Simulation summary

Compound & Symmetry & Theory & Remark & Energy of mixing from SrTiO3 and BaTiO3 in the I4/mcm structure [meV/atom] \\
\hline
BaSrTi$_{2}$O$_{6}$ & Fm-3m, #225 & CHGNet 0.3.0 (machine-learned potential) & doubtful: the cell and its end members may not have kept one structure & 2.334 \\